Relaxed structures from a DFT study of the aqueous cleavage of the Ge-Si bond of GeH2(SiH3)-SiH3 (a cluster model of SiGe) by OH⁻; 4 further explicit waters

They can include metastable forms and fragments. Learned potentials proposed many of the starting structures.

The reactants' complex (1 Ge, 17 H, 5 O and 2 Si atoms, charge -1, singlet), relaxed in B3LYP-D4 in a continuum of water:
25
pbc="F F F"
Si 2.229 -0.524 -0.071
Ge 0.859 -1.264 -1.886
Si 0.161 0.506 -3.338
O -0.056 2.004 2.718
O -0.318 -2.563 1.756
O -0.434 2.495 -0.024
O -1.331 -0.228 2.399
O -2.17 0.295 0.002
H 3.277 0.391 -0.599
H 1.442 0.197 0.953
H 2.906 -1.683 0.568
H 1.679 -2.276 -2.722
H -0.379 -2.026 -1.359
H -0.194 -0.041 -4.674
H 1.266 1.485 -3.514
H -1.023 1.217 -2.794
H 0.86 1.769 2.926
H -0.715 -1.665 2.01
H -0.403 -2.604 0.793
H -1.041 1.733 -0.16
H -0.213 2.422 0.932
H -2.062 -0.34 3.024
H -0.551 1.11 2.645
H -1.911 -0.465 -0.539
H -1.878 0.056 0.953

The products' complex (1 Ge, 17 H, 5 O and 2 Si atoms, charge -1, singlet), relaxed in B3LYP-D4 in a continuum of water:
25
pbc="F F F"
Si 0.649 -1.49 -2.66
Ge -0.256 -1.856 -0.466
Si 2.739 0.417 1.292
O -1.197 -0.436 0.047
O -0.348 2.795 1.69
O -1.192 0.255 2.543
O -3.691 -0.379 -0.739
O -0.529 1.862 -0.961
H -0.445 -1.199 -3.626
H 1.585 -0.335 -2.664
H 1.388 -2.687 -3.146
H -1.173 -3.111 -0.468
H 0.886 -2.122 0.555
H 3.446 1.655 1.707
H 1.8 0.005 2.361
H 3.736 -0.66 1.07
H 0.383 1.781 -1.276
H -0.63 1.947 2.103
H -0.376 2.585 0.729
H -0.44 -0.188 2.962
H -1.181 -0.071 1.575
H -3.674 0.036 -1.613
H -2.72 -0.412 -0.452
H 2.001 0.669 0.034
H -0.761 0.939 -0.596

An intermediate (1 Ge, 17 H, 5 O and 2 Si atoms, charge -1, singlet), relaxed in B3LYP-D4 in a continuum of water:
25
pbc="F F F"
Si 1.375 -2.445 1.961
Ge -0.238 -2.46 0.192
Si 2.424 0.742 -0.279
O -0.565 -0.717 -0.298
O -1.941 0.079 -2.484
O -0.216 2.249 -2.049
O -1.969 0.76 1.508
O -1.702 3.22 0.153
H 2.738 -2.203 1.428
H 1.024 -1.378 2.932
H 1.355 -3.759 2.655
H 0.224 -3.209 -1.075
H -1.631 -2.952 0.623
H 3.043 2.038 -0.792
H 3.515 -0.205 -0.762
H 2.879 0.863 1.169
H 0.3 -0.201 -0.379
H -1.508 -0.302 -1.676
H -2.841 0.303 -2.204
H -0.853 1.547 -2.316
H 0.476 1.753 -1.557
H -1.454 0.75 2.329
H -1.451 0.193 0.88
H -1.174 2.94 -0.628
H -1.811 2.392 0.671

An intermediate (1 Ge, 17 H, 5 O and 2 Si atoms, charge -1, singlet), relaxed in B3LYP-D4 in a continuum of water:
25
pbc="F F F"
Si -0.653 -1.71 -0.014
Ge -0.746 -0.094 1.742
Si 1.615 -0.802 2.602
O 1 2.076 -0.941
O -3.171 0.99 -1.706
O -0.665 1.048 -2.845
O -2.684 0.53 1.292
O 3.023 0.196 -0.911
H -0.477 -3.061 0.592
H -1.841 -1.776 -0.909
H 0.54 -1.461 -0.869
H -0.241 1.357 1.502
H -1.339 -0.441 3.132
H 2.806 -0.738 1.673
H 2.089 0.039 3.759
H 1.73 -2.202 3.147
H 1.746 1.429 -0.904
H -3.511 0.092 -1.836
H -2.274 0.977 -2.121
H -0.345 0.151 -3.02
H -0.047 1.409 -2.158
H -2.773 0.727 0.342
H 0.535 1.955 -0.095
H 2.67 -0.529 -1.451
H 3.013 -0.161 -0.004
